Relaxed structures from a DFT study of a Si dangling bond (backed by two Si and one O) near the interface of HfO2 on Si(001)

They can include metastable forms and reference structures, such as a clean host or a free molecule. Learned potentials proposed many of the starting structures, and made any amorphous part.

A reaction's end (FH5Hf39O91Si104), relaxed in r2SCAN:
240
Lattice="10.8885 0 0 0 10.8885 0 -0.3885 -0.5417 31.6355" pbc="T T T"
O 1.326 9.344 0.145
O 1.193 4.144 0.248
Si 7.631 8.367 0.372
Si 0.154 10.473 0.394
Si 5.348 10.692 0.419
Si 2.404 3.066 0.526
Si 10.869 5.181 0.638
Si 7.436 3.171 0.718
Si 5.819 4.965 0.716
Si 2.384 8.21 0.677
Si 1.232 1.308 1.664
Si 9.317 9.468 1.679
Si 6.528 1.325 1.822
Si 9.3 4.016 1.905
Si 3.966 4.098 1.917
Si 6.689 6.785 1.885
Si 3.92 9.488 1.871
Si 1.134 6.738 1.958
Si 8.006 -0.027 3.095
Si 10.722 2.597 3.131
Si 2.545 0.01 3.163
Si 5.279 8.117 3.22
Si 10.62 8.144 3.188
Si 5.212 2.648 3.267
Si 2.581 5.436 3.262
Si 8.049 5.462 3.279
Si 9.35 1.297 4.525
Si 1.185 4.009 4.52
Si 1.15 9.517 4.505
Si 6.661 9.511 4.517
Si 3.869 1.309 4.616
Si 6.623 4.056 4.555
Si 3.907 6.798 4.613
Si 9.377 6.796 4.643
Si 5.286 -0.046 5.909
Si 10.694 -0.042 5.91
Si 2.521 2.689 5.943
Si 7.999 2.685 5.889
Si 5.267 5.409 5.938
Si 10.754 5.395 5.919
Si 2.514 8.166 5.906
Si 7.983 8.163 5.934
Si 1.157 1.325 7.279
Si 6.637 1.33 7.274
Si 9.36 4.045 7.254
Si 3.898 4.052 7.301
Si 1.2 6.774 7.295
Si 6.627 6.79 7.278
Si 3.903 9.497 7.263
Si 9.349 9.5 7.304
Si 2.544 -0.028 8.612
Si 5.275 2.687 8.647
Si 10.7 2.695 8.634
Si 8.013 5.428 8.601
Si 5.245 8.13 8.632
Si 7.987 -0.024 8.66
Si 2.555 5.42 8.672
Si 10.712 8.131 8.654
Si 3.881 1.323 9.995
Si 9.36 1.343 10.011
Si 1.167 4.047 10.01
Si 6.658 4.085 9.965
Si 3.923 6.778 10.035
Si 9.355 6.757 10.011
Si 1.209 9.502 9.991
Si 6.596 9.492 9.996
Si -0.137 -0.014 11.349
Si 8.018 2.753 11.335
Si 7.949 8.106 11.334
Si 5.223 -0.04 11.36
Si 2.525 2.681 11.367
Si 5.304 5.403 11.366
Si 10.729 5.415 11.393
Si 2.548 8.144 11.376
Si 6.577 1.424 12.603
Si 9.365 9.468 12.602
Si 3.913 4.038 12.692
Si 1.215 6.781 12.75
Si 1.192 1.339 12.79
Si 9.37 4.07 12.778
Si 6.638 6.748 12.774
Si 3.879 9.49 12.781
Si 8 0.055 13.786
Si 10.595 8.055 14.025
Si 5.224 2.678 14.083
Si 2.655 5.423 14.093
Si 5.237 8.096 14.122
Si 2.53 -0.032 14.185
Si -0.118 2.75 14.174
Si 7.995 5.387 14.166
Si 6.686 9.623 15.134
Si 9.244 1.333 15.29
Si 1.09 9.4 15.374
Si 6.544 4.023 15.494
Si 1.339 4.107 15.54
Si 3.96 1.296 15.563
Si 9.396 6.629 15.625
Si 3.957 6.737 15.627
Si 8.114 8.38 16.413
Si 10.346 -0.272 16.53
Si 2.043 7.674 16.638
Si 7.65 2.346 16.713
Si 5.577 0.01 16.755
Si 0.446 5.906 16.773
Si 2.946 2.967 16.904
Si 5.18 5.198 17.085
F 8.55 5.549 17.069
O 9.173 9.534 17.197
O 6.664 1.149 17.325
O 6.957 7.768 17.353
O 4.069 4.017 17.597
H 8.494 4.093 17.601
O 10.638 0.434 18.004
O 8.349 3.177 17.95
H 2.252 8.16 18.021
O 5.029 9.934 17.994
O 2.417 2.331 18.333
O 0.209 5.455 18.326
O 5.799 5.743 18.515
H 8.559 6.224 18.612
Hf 5.995 7.99 19.063
Hf 9.257 10.257 19.276
Hf 1.037 1.362 19.45
O 7.742 9 19.447
O 8.642 6.073 19.58
O 3.933 7.863 19.585
O 1.699 10.277 19.551
Hf 3.703 9.976 19.703
O 10.621 2.806 19.813
O 8.109 0.9 19.907
O 4.344 1.038 19.978
Hf 10.245 4.765 19.965
O 5.984 2.981 20.082
Hf 3.934 3.147 20.18
O 10.13 8.758 20.284
Hf 6.837 4.884 20.438
O 2.477 4.531 20.496
O 5.503 9.689 20.649
O 6.652 7.049 20.711
O 10.511 0.37 20.776
Hf 6.269 0.875 20.792
O 8.584 3.842 20.789
O 4.821 5.048 21.02
O 2.1 1.936 21.083
Hf 3.335 6.594 21.127
Hf 8.39 7.995 21.229
Hf 9.226 2.008 21.406
Hf 0.869 9.575 21.474
O 0.375 5.246 21.573
O 1.516 7.632 21.57
O 2.968 10.04 21.646
O 7.624 9.914 21.911
O 7.323 1.929 22.208
O 4.024 2.896 22.241
Hf 1.707 3.782 22.319
O 9.114 6.362 22.29
O 4.469 7.626 22.307
O 6.885 4.915 22.497
O -0.181 2.803 22.57
O 5.254 0.47 22.659
Hf 3.213 0.856 22.734
O 10.138 8.732 22.821
Hf 5.673 9.113 22.794
O 3.043 5.445 22.931
Hf 0.141 6.754 22.973
Hf 5.007 4.538 23.22
O 1.071 -0.272 23.271
O 7.415 7.98 23.254
O 9.25 0.767 23.399
O 2.07 2.229 23.713
Hf 8.621 9.783 23.761
Hf 7.838 6.013 23.984
Hf 0.23 1.467 24.101
Hf 6.759 1.496 24.114
O 0.867 5.041 24.06
O 1.617 7.734 24.321
O 5.934 3.241 24.422
O 6.682 10.358 24.45
O 3.317 -0.277 24.484
O 5.751 5.99 24.51
O 9.909 6.647 24.789
O 4.968 8.583 24.762
Hf 2.605 6.011 24.95
O 3.652 4.263 25.088
O 8.539 4.42 25.199
Hf 1.664 9.571 25.266
O 0.26 2.86 25.542
O 5.118 1.324 25.612
O 8.881 9.629 25.726
O 0.739 0.393 25.808
O 7.987 1.519 25.764
Hf 10.514 4.8 25.756
O 7.663 7.052 25.821
Hf 4.773 10.268 25.923
Hf 5.69 7.245 26.104
Hf 4.389 3.011 26.391
O 1.402 5.681 26.543
O 3.663 6.843 26.48
Hf 9.415 7.767 26.574
O 0.355 8.693 26.721
O 3.047 9.493 26.798
Hf 7.805 3.293 26.854
O 5.947 4.196 26.892
O 6.233 9.19 27.053
Hf 8.012 -0.134 27.33
O 2.518 2.697 27.339
Hf 0.49 1.827 27.368
O 9.782 3.385 27.351
O 9.888 5.987 27.493
O 9.823 0.5 27.867
O 4.502 0.309 27.956
O 7.101 1.699 28.024
Hf 2.351 6.683 28.121
O 6.131 6.728 28.11
O 8.907 8.89 28.213
O 1.437 0.224 28.556
O 7.833 4.322 28.741
O 3.687 5.288 28.663
Hf -0.066 9.72 28.694
O 4.744 2.949 28.76
Hf 3.124 9.936 28.836
Hf 5.864 4.886 28.886
Hf 10.106 4.63 29.017
O 1.636 8.468 29.004
O 0.54 2.981 29.089
O 6.939 -0.45 29.194
Hf 2.519 3.624 29.152
O 1.21 5.376 29.171
O 4.358 8.41 29.219
Hf 6.347 8.473 29.187
Hf 5.641 1.168 29.289
O 7.479 7.342 30.478
O 10.206 10.239 30.51
O 4.409 -0.06 30.631
O 2.786 2.422 30.729
O 5.35 4.863 30.794
H 7.244 2.294 30.867
O 9.776 5.123 30.903
H 2.648 6.991 31.155
O 6.073 9 31.554

A reaction's end (FH5Hf39O91Si104), relaxed in r2SCAN:
240
Lattice="10.8885 0 0 0 10.8885 0 -0.3885 -0.5417 31.6355" pbc="T T T"
O 1.306 9.315 0.155
O 1.19 4.124 0.265
Si 7.638 8.358 0.36
Si 0.152 10.458 0.399
Si 5.358 10.693 0.414
Si 2.406 3.048 0.519
Si 7.443 3.153 0.714
Si 5.824 4.947 0.72
Si 10.871 5.166 0.652
Si 2.384 8.192 0.661
Si 1.24 1.286 1.657
Si 9.321 9.444 1.676
Si 6.54 1.308 1.821
Si 3.926 9.47 1.849
Si 9.303 3.991 1.905
Si 3.973 4.069 1.911
Si 6.701 6.768 1.876
Si 1.148 6.717 1.955
Si 2.551 -0.019 3.148
Si 10.725 2.566 3.118
Si 8.009 10.832 3.086
Si 5.278 8.091 3.197
Si 10.625 8.117 3.176
Si 5.217 2.621 3.259
Si 2.586 5.404 3.25
Si 8.052 5.437 3.271
Si 9.355 1.262 4.507
Si 1.189 3.975 4.5
Si 6.627 4.026 4.542
Si 1.155 9.486 4.487
Si 6.662 9.476 4.498
Si 3.875 1.275 4.599
Si 3.912 6.767 4.589
Si 9.385 6.765 4.628
Si 5.288 -0.086 5.888
Si 10.695 -0.079 5.887
Si 8.002 2.643 5.865
Si 2.521 2.652 5.919
Si 5.263 5.375 5.913
Si 10.756 5.354 5.895
Si 2.515 8.126 5.88
Si 7.983 8.124 5.912
Si 1.158 1.285 7.25
Si 6.642 1.286 7.247
Si 9.366 3.999 7.223
Si 6.626 6.746 7.249
Si 3.906 9.451 7.232
Si 3.897 4.013 7.271
Si 1.203 6.729 7.264
Si 9.349 9.462 7.276
Si 2.542 -0.078 8.57
Si 7.987 -0.07 8.635
Si 5.272 2.64 8.606
Si 10.703 2.65 8.606
Si 2.553 5.374 8.644
Si 8 5.365 8.558
Si 5.25 8.087 8.601
Si 10.707 8.081 8.612
Si 3.882 1.269 9.939
Si 6.656 4.019 9.934
Si 9.335 6.7 9.944
Si 1.207 9.449 9.943
Si 9.359 1.3 9.979
Si 1.17 3.996 9.983
Si 3.933 6.726 9.993
Si 6.595 9.445 9.972
Si -0.138 -0.068 11.297
Si 5.218 -0.076 11.32
Si 2.538 2.611 11.319
Si 8.005 2.684 11.318
Si 5.306 5.341 11.324
Si 10.685 5.361 11.326
Si 7.941 8.027 11.29
Si 2.56 8.101 11.317
Si 9.348 9.412 12.53
Si 6.577 1.346 12.606
Si 3.938 3.952 12.64
Si 1.203 6.714 12.63
Si 1.201 1.267 12.732
Si 9.347 4.02 12.74
Si 6.63 6.678 12.743
Si 3.883 9.453 12.728
Si 7.957 -0.092 13.775
Si 2.582 5.317 13.939
Si 10.701 8.098 13.913
Si 5.264 2.647 14.091
Si -0.135 2.671 14.077
Si 5.221 8.042 14.056
Si 2.549 -0.076 14.15
Si 7.989 5.336 14.166
Si 9.249 1.232 15.174
Si 6.679 9.473 15.191
Si 1.306 4.011 15.424
Si 3.81 6.681 15.397
Si 9.492 6.721 15.372
Si 1.114 9.392 15.394
Si 3.964 1.251 15.536
Si 6.528 4.045 15.566
Si 10.354 -0.281 16.538
Si 8.198 8.292 16.482
Si 7.664 2.232 16.57
Si 0.378 5.786 16.642
Si 1.985 7.574 16.578
Si 5.56 -0.058 16.734
Si 2.897 2.912 16.848
Si 4.944 5.302 16.933
O 6.684 1.079 17.233
O 9.208 9.504 17.193
O 3.977 4.03 17.441
O 7.266 7.525 17.538
F 8.596 2.765 17.787
O 10.636 0.461 17.983
H 7.656 5.925 18.033
H 2.329 7.938 17.973
O 5.048 9.895 17.997
H 8.243 4.413 18.061
O 0.104 5.228 18.128
O 2.398 2.296 18.28
O 5.242 6.162 18.256
O 7.567 5.012 18.407
Hf 5.959 8.014 19.064
Hf 9.235 10.34 19.29
Hf 1.027 1.414 19.479
O 7.717 9.106 19.509
O 1.706 10.324 19.579
O 3.878 7.963 19.66
O 10.616 2.836 19.821
Hf 3.699 10.034 19.767
O 8.122 0.998 19.93
O 9.255 6.491 19.865
O 4.399 1.061 20.03
Hf 10.353 4.893 19.985
O 5.992 3.015 20.052
Hf 3.956 3.166 20.263
O 10.19 8.917 20.252
O 2.481 4.563 20.494
Hf 6.856 4.82 20.53
O 6.762 6.922 20.503
O 5.499 9.68 20.697
O 10.514 0.453 20.807
O 8.67 3.95 20.757
Hf 6.326 0.842 20.885
O 4.834 5.054 21.045
O 2.129 1.981 21.095
Hf 8.579 7.836 21.075
Hf 3.349 6.631 21.153
Hf 9.257 2.091 21.422
Hf 0.875 9.628 21.497
O 0.447 5.312 21.643
O 1.541 7.693 21.613
O 2.978 10.092 21.697
O 7.486 10.22 22.033
O 7.332 2.075 22.218
O 4.021 2.95 22.299
O 4.573 7.602 22.288
Hf 1.728 3.829 22.369
O 9.152 6.362 22.48
O -0.161 2.865 22.603
O 6.911 4.953 22.563
O 5.245 0.556 22.732
Hf 3.215 0.906 22.786
O 10.125 8.758 22.761
Hf 5.677 9.161 22.828
O 3.059 5.494 22.969
Hf 0.18 6.802 23.04
O 7.406 8.049 23.152
O 1.054 -0.24 23.315
Hf 5.028 4.589 23.282
O 9.248 0.827 23.418
O 2.062 2.269 23.749
Hf 8.598 9.811 23.701
Hf 7.851 6.084 24.033
Hf 0.211 1.507 24.135
Hf 6.787 1.536 24.111
O 0.893 5.082 24.121
O 1.643 7.781 24.372
O 3.313 -0.218 24.524
O 5.98 3.288 24.456
O 5.742 6.047 24.552
O 6.662 10.408 24.559
O 4.941 8.623 24.776
O 9.965 6.718 24.872
Hf 2.624 6.048 25
O 3.672 4.3 25.122
O 8.549 4.504 25.245
Hf 1.672 9.628 25.3
O 5.123 1.388 25.631
O 0.244 2.909 25.569
O 8.911 9.692 25.689
O 0.757 0.454 25.843
O 8.021 1.585 25.772
Hf 10.526 4.861 25.803
O 7.66 7.172 25.811
Hf 4.8 10.328 25.929
Hf 5.681 7.305 26.131
Hf 4.396 3.046 26.439
O 3.671 6.884 26.531
O 1.418 5.724 26.597
Hf 9.426 7.837 26.582
O 0.361 8.764 26.762
O 3.062 9.531 26.82
Hf 7.807 3.343 26.859
O 5.952 4.248 26.918
O 6.224 9.23 27.083
Hf 8.021 -0.083 27.299
Hf 0.486 1.884 27.39
O 2.513 2.753 27.365
O 9.782 3.445 27.382
O 9.885 6.058 27.536
O 9.82 0.557 27.881
O 4.503 0.364 27.965
O 7.094 1.74 28.016
O 6.145 6.77 28.121
Hf 2.359 6.731 28.17
O 8.898 8.965 28.212
O 1.44 0.275 28.582
O 3.691 5.334 28.71
Hf -0.063 9.777 28.699
O 4.748 2.994 28.771
O 7.835 4.36 28.77
Hf 3.127 9.98 28.837
Hf 5.876 4.931 28.901
Hf 10.099 4.686 29.04
O 1.64 8.521 29.036
O 0.539 3.035 29.115
O 6.943 -0.402 29.203
Hf 2.517 3.671 29.175
O 1.211 5.426 29.22
O 4.365 8.452 29.236
Hf 6.355 8.522 29.189
Hf 5.653 1.206 29.293
O 7.488 7.35 30.466
O 10.2 10.255 30.529
O 4.424 -0.032 30.646
O 2.789 2.427 30.726
O 5.349 4.867 30.811
H 7.265 2.282 30.868
O 9.765 5.135 30.939
H 2.645 6.978 31.137
O 6.087 9.003 31.559

A reaction's end (FH5Hf39O91Si104), relaxed in r2SCAN:
240
Lattice="10.8885 0 0 0 10.8885 0 -0.3885 -0.5417 31.6355" pbc="T T T"
O 1.335 9.357 0.147
O 1.199 4.154 0.258
Si 7.641 8.38 0.373
Si 0.162 10.484 0.391
Si 5.359 10.705 0.42
Si 2.411 3.077 0.53
Si 10.876 5.193 0.642
Si 7.447 3.183 0.718
Si 5.829 4.977 0.714
Si 2.394 8.223 0.675
Si 1.238 1.319 1.663
Si 9.327 9.481 1.68
Si 6.538 1.339 1.823
Si 9.307 4.028 1.908
Si 3.976 4.11 1.916
Si 6.698 6.797 1.884
Si 3.929 9.501 1.87
Si 1.144 6.752 1.957
Si 8.016 -0.014 3.094
Si 10.73 2.608 3.129
Si 2.553 0.022 3.161
Si 5.287 8.128 3.216
Si 10.63 8.158 3.186
Si 5.221 2.662 3.265
Si 2.591 5.449 3.259
Si 8.056 5.474 3.279
Si 9.357 1.31 4.525
Si 1.194 4.022 4.514
Si 1.158 9.53 4.504
Si 6.669 9.523 4.512
Si 3.877 1.322 4.611
Si 6.63 4.069 4.555
Si 3.915 6.811 4.611
Si 9.386 6.811 4.638
Si 5.294 -0.034 5.901
Si 10.702 -0.029 5.908
Si 2.529 2.703 5.936
Si 8.007 2.697 5.887
Si 5.273 5.422 5.937
Si 10.762 5.408 5.909
Si 2.521 8.178 5.904
Si 7.991 8.176 5.929
Si 9.37 4.063 7.245
Si 1.164 1.342 7.272
Si 6.642 1.341 7.268
Si 3.904 4.063 7.297
Si 1.205 6.784 7.288
Si 6.637 6.804 7.272
Si 3.912 9.512 7.255
Si 9.353 9.513 7.3
Si 2.554 -0.01 8.602
Si 5.28 2.696 8.64
Si 10.709 2.715 8.625
Si 8.02 5.439 8.595
Si 5.257 8.147 8.622
Si 10.714 8.139 8.645
Si 7.99 -0.012 8.655
Si 2.558 5.431 8.666
Si 3.888 1.335 9.992
Si 9.36 1.369 9.993
Si 1.173 4.06 10.011
Si 6.668 4.091 9.954
Si 3.938 6.79 10.014
Si 9.355 6.769 10.009
Si 1.214 9.516 9.968
Si 6.599 9.507 9.997
Si -0.131 0.014 11.311
Si 8.02 2.764 11.337
Si 5.315 5.411 11.346
Si 7.946 8.113 11.337
Si 2.567 8.166 11.342
Si 5.228 -0.023 11.365
Si 2.533 2.693 11.366
Si 10.719 5.421 11.393
Si 6.582 1.438 12.616
Si 9.348 9.529 12.562
Si 3.935 4.05 12.68
Si 1.246 6.791 12.7
Si 1.185 1.345 12.772
Si 9.369 4.07 12.79
Si 6.629 6.746 12.775
Si 3.881 9.497 12.774
Si 7.991 0.066 13.815
Si 10.695 8.187 13.918
Si 5.239 2.704 14.095
Si 2.673 5.443 14.058
Si 5.223 8.091 14.12
Si 2.531 -0.015 14.166
Si -0.123 2.731 14.171
Si 7.993 5.401 14.18
Si 6.683 9.592 15.135
Si 9.219 1.346 15.331
Si 9.495 6.806 15.365
Si 1.107 9.447 15.413
Si 3.946 1.303 15.544
Si 1.357 4.127 15.473
Si 6.548 4.051 15.536
Si 3.927 6.743 15.631
Si 8.122 8.347 16.416
F 9.426 4.018 16.451
Si 10.31 -0.273 16.558
Si 5.532 -0.032 16.725
Si 0.39 5.924 16.665
Si 2.011 7.678 16.668
Si 7.6 2.356 16.77
Si 2.912 2.966 16.881
Si 5.137 5.2 17.09
O 9.171 9.491 17.206
O 6.598 1.111 17.274
H 9.818 4.388 17.277
O 7.003 7.638 17.32
O 4.042 4.002 17.579
O 10.578 0.42 18.035
O 4.999 9.877 17.956
O -0.159 5.279 18.093
H 2.208 8.141 18.058
O 8.05 3.041 18.199
O 2.33 2.32 18.273
O 5.734 5.75 18.519
H 7.977 2.387 18.92
Hf 5.975 7.969 19.011
Hf 9.221 10.219 19.313
O 7.702 8.981 19.408
Hf 0.995 1.381 19.459
O 1.674 10.285 19.545
O 3.911 7.869 19.572
Hf 3.68 9.982 19.7
O 10.563 2.805 19.817
O 8.583 6.114 19.842
O 8.082 0.925 19.887
O 4.332 1.041 19.947
Hf 10.096 4.807 19.983
O 5.978 2.969 20.116
Hf 3.942 3.15 20.21
O 10.107 8.725 20.294
Hf 6.841 4.917 20.435
O 2.48 4.546 20.479
O 5.477 9.704 20.639
O 6.522 7.096 20.721
O 10.482 0.351 20.793
Hf 6.243 0.855 20.818
O 8.538 3.776 20.803
O 4.819 5.045 21.033
O 2.084 1.954 21.072
Hf 3.343 6.601 21.125
Hf 8.373 7.829 21.158
Hf 9.232 1.976 21.46
O 0.343 5.261 21.53
Hf 0.861 9.568 21.48
O 1.52 7.629 21.565
O 2.95 10.047 21.636
O 7.62 9.919 21.878
O 7.319 1.899 22.23
O 4.021 2.887 22.247
Hf 1.678 3.8 22.293
O 4.431 7.642 22.33
O 9.14 6.349 22.414
O 6.887 4.949 22.495
O -0.199 2.82 22.59
O 5.229 0.461 22.664
Hf 3.188 0.851 22.746
O 10.193 8.735 22.849
Hf 5.689 9.1 22.765
O 3.035 5.435 22.927
Hf 0.163 6.759 22.99
Hf 5.011 4.535 23.217
O 7.415 7.963 23.221
O 1.093 -0.247 23.266
O 9.271 0.753 23.399
O 2.057 2.252 23.7
Hf 8.624 9.754 23.709
Hf 7.841 6.006 24.014
Hf 0.235 1.474 24.118
Hf 6.763 1.485 24.13
O 0.868 5.042 24.056
O 1.64 7.735 24.333
O 5.945 3.243 24.416
O 6.686 10.349 24.434
O 3.311 -0.26 24.502
O 5.735 5.99 24.518
O 9.943 6.656 24.834
O 4.972 8.588 24.759
Hf 2.62 6.004 24.949
O 3.658 4.254 25.092
O 8.55 4.42 25.215
Hf 1.668 9.572 25.272
O 5.135 1.325 25.619
O 0.272 2.867 25.558
O 8.88 9.624 25.699
O 0.748 0.398 25.815
O 8.007 1.522 25.763
Hf 10.525 4.808 25.77
O 7.662 7.059 25.826
Hf 4.78 10.266 25.915
Hf 5.686 7.252 26.1
Hf 4.399 3.01 26.395
O 1.416 5.676 26.547
O 3.668 6.841 26.485
Hf 9.422 7.776 26.566
O 0.362 8.704 26.732
O 3.056 9.487 26.8
Hf 7.815 3.293 26.863
O 5.957 4.196 26.895
O 6.238 9.196 27.053
Hf 8.023 -0.137 27.312
O 2.529 2.699 27.346
Hf 0.498 1.832 27.377
O 9.79 3.389 27.365
O 9.897 5.997 27.508
O 9.83 0.503 27.864
O 4.504 0.315 27.954
O 7.107 1.698 28.017
Hf 2.354 6.684 28.121
O 6.136 6.733 28.109
O 8.909 8.904 28.209
O 1.444 0.227 28.564
O 7.838 4.325 28.75
O 3.693 5.295 28.668
Hf -0.06 9.725 28.692
O 4.753 2.955 28.767
Hf 3.131 9.937 28.832
Hf 5.871 4.893 28.885
Hf 10.112 4.638 29.023
O 1.645 8.47 29.008
O 0.551 2.986 29.097
O 6.946 -0.445 29.192
Hf 2.529 3.63 29.155
O 1.219 5.38 29.179
O 4.375 8.424 29.231
Hf 6.362 8.48 29.18
Hf 5.648 1.167 29.282
O 7.493 7.355 30.481
O 10.208 10.247 30.511
O 4.42 -0.046 30.637
O 2.794 2.432 30.736
O 5.359 4.877 30.795
H 7.264 2.305 30.871
O 9.781 5.135 30.91
H 2.659 7.002 31.156
O 6.086 9.014 31.565

A reaction's end (FH5Hf39O91Si104), relaxed in HSE06:
240
Lattice="10.8885 0 0 0 10.8885 0 -0.3885 -0.5417 31.6355" pbc="T T T"
O 1.31 9.325 0.184
O 1.181 4.119 0.299
Si 7.635 8.372 0.382
Si 0.156 10.467 0.41
Si 5.363 10.703 0.433
Si 2.403 3.054 0.541
Si 5.828 4.949 0.743
Si 10.869 5.169 0.666
Si 2.382 8.203 0.693
Si 7.441 3.16 0.757
Si 1.237 1.293 1.675
Si 9.321 9.456 1.69
Si 6.536 1.312 1.85
Si 9.303 4.003 1.926
Si 3.971 4.075 1.928
Si 6.697 6.778 1.89
Si 3.926 9.483 1.869
Si 1.141 6.722 1.972
Si 8.009 -0.051 3.102
Si 10.723 2.573 3.131
Si 2.547 -0.01 3.163
Si 5.274 8.099 3.211
Si 10.618 8.123 3.188
Si 5.209 2.626 3.275
Si 2.582 5.41 3.262
Si 8.046 5.448 3.283
Si 9.352 1.27 4.517
Si 1.186 3.981 4.509
Si 6.622 4.034 4.547
Si 1.151 9.492 4.493
Si 6.66 9.482 4.508
Si 3.869 1.282 4.614
Si 3.907 6.774 4.597
Si 9.379 6.773 4.639
Si 5.283 -0.081 5.892
Si 10.69 -0.074 5.891
Si 7.996 2.65 5.867
Si 2.514 2.659 5.926
Si 5.257 5.38 5.915
Si 10.752 5.36 5.898
Si 2.508 8.131 5.882
Si 7.977 8.13 5.919
Si 6.636 1.292 7.246
Si 9.359 4.004 7.221
Si 6.618 6.75 7.248
Si 3.9 9.455 7.231
Si 1.151 1.289 7.25
Si 3.892 4.019 7.272
Si 1.198 6.734 7.264
Si 9.344 9.468 7.277
Si 2.535 -0.075 8.564
Si 7.98 -0.064 8.63
Si 5.265 2.644 8.601
Si 10.695 2.653 8.6
Si 2.546 5.379 8.64
Si 7.991 5.367 8.552
Si 5.242 8.09 8.595
Si 10.701 8.085 8.607
Si 3.875 1.272 9.928
Si 6.649 4.021 9.926
Si 9.326 6.704 9.932
Si 1.199 9.453 9.934
Si 9.352 1.304 9.972
Si 1.161 4 9.971
Si 3.927 6.731 9.985
Si 6.587 9.45 9.961
Si 5.21 -0.072 11.306
Si 10.742 -0.065 11.286
Si 2.526 2.611 11.3
Si 7.997 2.685 11.306
Si 5.298 5.344 11.311
Si 10.673 5.363 11.308
Si 7.932 8.031 11.272
Si 2.553 8.105 11.302
Si 9.337 9.412 12.512
Si 6.57 1.346 12.591
Si 3.925 3.951 12.615
Si 1.19 6.717 12.604
Si 1.192 1.27 12.715
Si 9.339 4.022 12.723
Si 6.624 6.683 12.722
Si 3.874 9.458 12.71
Si 7.947 -0.096 13.759
Si 2.561 5.313 13.903
Si 10.692 8.099 13.888
Si 5.213 8.045 14.029
Si 2.538 -0.073 14.128
Si 5.251 2.647 14.062
Si -0.144 2.673 14.058
Si 7.983 5.342 14.141
Si 9.243 1.228 15.152
Si 6.671 9.467 15.18
Si 3.791 6.679 15.342
Si 9.49 6.723 15.348
Si 1.296 4.016 15.4
Si 1.1 9.393 15.365
Si 3.955 1.253 15.507
Si 6.511 4.054 15.525
Si 7.643 2.236 16.52
Si 1.98 7.573 16.536
Si 8.198 8.288 16.467
Si 10.345 10.603 16.525
Si 0.374 5.791 16.623
Si 5.547 -0.056 16.712
Si 2.889 2.916 16.814
Si 4.919 5.314 16.882
O 6.666 1.091 17.187
O 9.202 9.503 17.177
O 3.968 4.036 17.392
O 7.286 7.519 17.532
F 8.566 2.782 17.739
H 2.348 7.938 17.923
O 10.635 0.444 17.972
H 7.625 5.891 18.039
O 5.046 9.909 17.986
H 8.126 4.347 18.065
O 0.105 5.258 18.116
O 2.377 2.288 18.231
O 5.205 6.212 18.176
O 7.507 4.992 18.426
Hf 5.959 8.008 19.041
Hf 9.239 10.327 19.285
Hf 1.038 1.413 19.461
O 7.721 9.094 19.508
O 1.715 10.327 19.573
O 3.884 7.97 19.66
O 10.626 2.832 19.813
Hf 3.711 10.039 19.77
O 8.127 0.98 19.937
O 9.226 6.459 19.88
O 4.408 1.068 20.038
Hf 10.357 4.885 19.97
O 6.004 3.01 20.097
Hf 3.972 3.169 20.297
O 10.181 8.906 20.26
O 2.5 4.57 20.506
O 6.748 6.913 20.488
Hf 6.877 4.813 20.566
O 5.504 9.689 20.697
O 10.525 0.446 20.787
O 8.686 3.932 20.76
Hf 6.332 0.838 20.898
O 2.142 1.993 21.079
O 4.847 5.056 21.058
Hf 8.565 7.826 21.07
Hf 3.357 6.637 21.157
Hf 9.269 2.077 21.418
Hf 0.876 9.627 21.49
O 0.446 5.31 21.633
O 1.544 7.693 21.614
O 2.975 10.096 21.689
O 7.484 10.208 22.04
O 7.352 2.053 22.239
O 4.018 2.955 22.316
O 4.573 7.61 22.292
Hf 1.728 3.834 22.367
O 9.154 6.369 22.488
O -0.152 2.856 22.597
O 6.919 4.942 22.59
O 5.242 0.555 22.736
Hf 3.209 0.9 22.787
O 10.138 8.761 22.769
Hf 5.682 9.162 22.833
O 3.063 5.503 22.972
Hf 0.18 6.803 23.036
O 7.412 8.046 23.154
O 1.076 -0.231 23.307
Hf 5.026 4.599 23.297
O 9.278 0.806 23.412
O 2.064 2.27 23.74
Hf 8.602 9.807 23.702
Hf 7.861 6.084 24.048
Hf 0.22 1.507 24.132
Hf 6.771 1.533 24.126
O 0.898 5.089 24.121
O 1.639 7.782 24.374
O 3.325 -0.226 24.524
O 5.945 3.277 24.474
O 5.76 6.045 24.564
O 6.666 10.406 24.556
O 4.957 8.616 24.788
O 9.967 6.71 24.876
Hf 2.62 6.057 25
O 3.676 4.317 25.122
O 8.557 4.5 25.262
Hf 1.681 9.63 25.299
O 0.249 2.905 25.57
O 5.127 1.376 25.652
O 8.908 9.681 25.692
O 0.77 0.457 25.836
O 8.014 1.581 25.775
Hf 10.534 4.857 25.808
O 7.67 7.167 25.824
Hf 4.807 10.317 25.935
Hf 5.692 7.299 26.145
Hf 4.411 3.055 26.425
O 3.675 6.882 26.533
O 1.426 5.726 26.599
Hf 9.44 7.835 26.583
O 0.365 8.774 26.76
O 3.067 9.533 26.819
Hf 7.826 3.335 26.879
O 5.968 4.232 26.935
O 6.227 9.215 27.091
Hf 8.04 -0.091 27.308
Hf 0.507 1.88 27.387
O 2.533 2.75 27.365
O 9.802 3.447 27.388
O 9.903 6.054 27.541
O 9.84 0.553 27.879
O 4.523 0.34 27.977
O 7.123 1.728 28.034
O 6.147 6.76 28.139
Hf 2.374 6.718 28.173
O 8.921 8.967 28.212
O 1.453 0.268 28.582
O 3.707 5.319 28.714
Hf -0.05 9.776 28.702
O 4.762 2.977 28.781
O 7.848 4.353 28.774
Hf 3.136 9.972 28.834
Hf 5.883 4.914 28.916
Hf 10.121 4.682 29.045
O 1.65 8.511 29.027
O 0.559 3.032 29.109
O 6.956 -0.416 29.202
Hf 2.534 3.659 29.181
O 1.233 5.413 29.224
O 4.368 8.45 29.249
Hf 6.354 8.516 29.198
Hf 5.672 1.191 29.296
O 7.484 7.367 30.491
O 10.221 10.256 30.537
O 4.446 -0.024 30.662
O 2.781 2.437 30.75
O 5.367 4.842 30.827
H 7.264 2.286 30.913
O 9.782 5.127 30.943
H 2.641 6.989 31.17
O 6.088 9.013 31.588
